DFT results

With r2SCAN, we obtain for SrCa5S2Se4 (C2/m) a heat of formation of -2.37 eV/atom.

Calculations on Cs₃AgF₄ (Immm) with PET-MAD-S 1.6 (machine-learned potential) yield a heat of formation of -2.42 eV/atom.

Calculations on MgPtIn (I4mm) with WC yield a heat of formation of -0.54 eV/atom.

Calculations on Ba₂Ga₂O₅ (Imma) with r2SCAN yield a heat of formation of -2.47 eV/atom.